First-principles data

At the DFT (PBEsol) level, Si substituting for vanadium in A15 V₃Pd (substituted fraction x = 1/24) shows a substitution energy of -1.01 eV.

At the DFT (r2SCAN) level, Ga substituting for In (11-fold site) in Ag3 In3 Ni4 (P-3m1) (substituted fraction x = 1/9) shows a substitution energy of 0.04 eV.

At the DFT (r2SCAN) level, Ge substituting for C (site 3 of 3) in C3 Cu2 S3 (P-1) (substituted fraction x = 1/12) shows a substitution energy of 2.34 eV.

According to DFT (r2SCAN), Sc substituting for Ca (8-fold site) in Ag5 Ca4 Mg1 (P4/mmm) (substituted fraction x = 1/16) has a substitution energy of 0.12 eV.

According to MACE-MPA-0 (machine-learned potential), N substituting for O (site 1 of 2) in Ge2 O8 Sc1 Ta1 (I-4m2) (substituted fraction x = 1/32) has a substitution energy of 4.35 eV.

At the PET-OMat-S (machine-learned potential) level, In substituting for Ga in Ga2 Mg1 N4 Si1 (I-42m) (substituted fraction x = 1/10) shows a substitution energy of 1.37 eV.

According to PET-OMat-S (machine-learned potential), Si substituting for In (next to 4 P) in In4 N1 P3 (Amm2) (substituted fraction x = 1/16) has a substitution energy of -0.88 eV.

According to AM05, Nb substituting for Ti in NiAs-type TiSe (substituted fraction x = 1/18) (remark: doubtful: it includes the strain energy of another functional's geometry) has a substitution energy of 0.94 eV.

At the hybrid DFT (HSE06) level, Ga substituting for Sn in Pt2 Si2 Sn1 (P6₃/mmc) (substituted fraction x = 1/8) (remark: doubtful: it includes the strain energy of another functional's geometry) shows a substitution energy of -0.24 eV.

At the SCAN+rVV10 level, S substituting for O (site 2 of 3) in BaNbP2O8 (C2/m) (1 in 24) (remark: doubtful: it includes the strain energy of another functional's geometry) shows a substitution energy of 2.95 eV.

At the BLYP level, Ga substituting for In in In2 La1 Mg6 (P4/mmm) (substituted fraction x = 1/8) shows a substitution energy of -0.30 eV.

At the SevenNet-0 (machine-learned potential) level, Nb substituting for vanadium in Ge2 Hf1 Ti1 V2 (I4mm) (substituted fraction x = 1/10) shows a substitution energy of 0.12 eV.